LiNi4Au2Cd (Pmmm)
functional: DFT-PBE
remark: doubtful: it includes the strain energy of another functional's geometry
energy of formation: 0.14 eV/atom

NbTi3O8 (P2/m, monoclinic)
functional: DFT-PBEsol
remark: doubtful
density of states within about 0.4 eV of the Fermi level: 0.314 states/eV per atom